Computed values

| Formula | Space group | System | Functional | Remark | Mean electron mass [electron masses] |
|---|---|---|---|---|---|
| BaLu2O4 (barium lutetium oxide) | Fd-3m | - | TASK | - | 0.47 |
| Pb3Zn2S5 (lead zinc sulfide) | I-4m2 | - | LAK | - | 1.07 |
| Al6Si5 | R-3c | at 10 GPa | hybrid DFT (HSE06) | - | 0.22 |
| MgAl2Se4 (magnesium aluminum selenide) | R-3m | - | MS1 | - | 0.21 |
| Si6H22N2O6P2 | P2_1/c | - | HSE06+D3(BJ) | doubtful | 1.87 |
| RbClF6 | R-3m | - | BEEF-vdW | doubtful | 2.17 |
| Cd3Se2S | Pm | - | DFT-PBEsol | - | 0.07 |
| Cs2PbF2Cl4 | I4/mmm | - | SCAN | - | 0.80 |
| NiN4H6O4 | C2/m | at 6 GPa | vdW-DF-cx | - | 1.24 |
| ZrS3 | P21/m | -2.25% uniaxial strain along [001] | HSE06+D3 | doubtful: two programs disagree under rev-vdW-DF2 | 0.74 |
| La2O3 | Pnma | +1% biaxial strain in the (100) plane | DFT (r2SCAN) | - | 0.83 |
| CaTeO3 | P21/c | - | DFT (r2SCAN) | - | 1.08 |